DFT results

With r²SCAN+rVV10, we obtain for a surface O atom (bonded to 2 Zr, and to Zr of the adsorbate; 0.6 Å below the adsorbate-free surface's top heavy atom; one of 2 alike) beside the adsorbed product of the step O-H* + ZrCp(NMe2)3 → O-Zr(C5H5)(NMe2)2* + HNMe2 on hydroxylated (001) surface of monoclinic ZrO2 with 7.5 bridging OH groups per nm² (coverage 0.93 per nm²) (remark: the product may have lower forms) an O-Zr bond length (min) of 2.05 Å, an O-Zr bond length (max) of 2.17 Å and a bond length between surface O and adsorbate Zr of 2.17 Å.